DFT results

oxygen vacancy near the a-La$_{2}$O$_{3}$/a-HfO$_{2}$ interface, distance to interface 1 = 3.5 Å, in a-La$_{2}$O$_{3}$, La coordination number 4 / DFT-r2SCAN (remark: one site in one model; the glass itself may hold the carrier; a lower electronic state wasn't relaxed; the defect moves or rebonds away from this site; includes a wider rearrangement of the stack; not converged with the cell's size; a lower structure may be missing; the same calculation in HSE06 missed its lab check) / Fermi level above the amorphous La$_{2}$O$_{3}$ VBM at which charge states +2 and 0 have equal formation energy: 3.72 eV